First-principles data

Task: estimate the a search for surface states (r2SCAN) result for MgBaO2 in P3_121 (face: (1 0 0)) (remark: may differ on a face or cut of like energy).
Answer: theoretical portion of the bandgap spanned by surface states 1.58 eV, theoretical energy by which filled surface states extend into the bandgap 0.59 eV and theoretical extent of unoccupied surface states into the band gap 0.99 eV